First-principles data

At the transition-state theory on optB88-vdW//r2SCAN+rVV10 level, TiI4 adsorbed on clean Ru(0001) surface (in-plane cell area 1.01 nm², pressure of the gas 10 Pa) (remark: not checked against measurements) shows a base-10 logarithm of the equilibrium fractional coverage of the intact adsorbate at 250 °C, without reactions of 0.0.